Calculated properties

Calculations on CaMg₂Te₃ (space group Cmcm) with r2SCAN (remark: doubtful: the cell and its end members may not have kept one structure) yield a ΔE_mix vs. P63mc MgTe and P63mc CaTe of 72.97 meV per atom.